Compound; Space group; System; Method; Remark; Result
the reaction 1/2 [RhCl(CO)2]2(g) + 1/10 Si2H6(g) → Rh(s) + 1/5 SiCl2(g) + 2 CO(g) + 3/5 HCl(g); -; -; ωB97M-V with measured sublimation enthalpies; this method missed its lab check; heat of reaction at 298 K (ΔH) 0.47 eV
Si vacancy near the HfO2/Si(001) interface; -; 8.5 Å into the Si from interface 1, the upper (001) face of Si against HfO2, at a site bonded to 4 Si, Fermi level at the VBM of Si, against Si; HISS; "one site in one model; not checked against measurements"; "defect formation energy in charge state +2 4.24 eV; defect formation energy in charge state +1 4.17 eV; defect formation energy in charge state 0 4.79 eV; defect formation energy in charge state -2 7.04 eV"
cubic InSb; F-43m; In-site Fe at the (111) ISF, in the q = 0 charge state; DFT (r2SCAN); not checked against measurements; "segregation energy at the site closest to the fault plane (negative = bound) -0.015 eV; change in fault energy per 1% of sites, estimated for a dilute random solid solution -0.5 mJ/m²"
hydroxylated anatase TiO2(001), with 4.7 terminal OH per nm²; -; etch step *Ti + *OH + HF(g) + NH3(g) → *Ti-F + H2O(g) + NH3(g) (HF turning OH into H2O, with NH3 as the proton's relay), 1.28 nm² cell; r2SCAN+rVV10; the saddle covers only a later part of the step; "Bader charge of the reacting Ti atom at the transition state 2.40 e; Bader charge of the reacting O atom at the transition state -1.25 e; Bader charge of the reacting F atom at the transition state -0.78 e; Bader charge of the reacting N atom at the transition state -1.14 e"